First-principles data

## reaction AlH3(N(CH3)3)* → AlH2(N(CH3)3)* + H* on Al-terminated RuAl(100) precovered with 2.5 Me-amd per nm², 1.61 nm² cell, Me-amd: N,N'-dimethylacetamidinate
r2SCAN+rVV10//rev-vdW-DF2 results
remark: the same calculation in rev-vdW-DF2 missed its lab check on clean surfaces' barriers; any barrier to entering the layer is left out
E_TS − E(gas-phase reactant): -0.88 eV

## Mg diffusion in bulk Rh
RPBE results
remark: the same calculation in r2SCAN missed its lab check
energy barrier for migration of the pair formed by Mg on a Rh site and a Rh vacancy: 1.68 eV

## GaN, Be(Ga)–Mg(Ga) complex, M_tot = 0 μ_B at q = 0, M_tot = 1 μ_B at q = -1
DD-r2SCAN results
remark: one charge is never the lowest (negative U); the spin is unsure; such values missed their lab check
reorganization energy in charge state -1, from the optimized geometry of charge state 0: 3.50 eV

## ZnTe (F-43m) with Na on 3.12% of the Zn sites (5.6×10²⁰ cm⁻³), periodic array of neutral dopants, at the undoped r2SCAN+rVV10 lattice, no spin-orbit coupling
r²SCAN results
remark: the same calculation in HSE06 missed its lab check
Burstein–Moss shift ΔE_BM (undoped host, rigid bands, same hole concentration): 0.290 eV
hole optical mass from rigid-band filling of the pure host to the same carrier concentration: 0.522 m₀
bare plasma frequency ω_p of the pristine host under rigid-band p-type doping to the same carrier density: 1.21 eV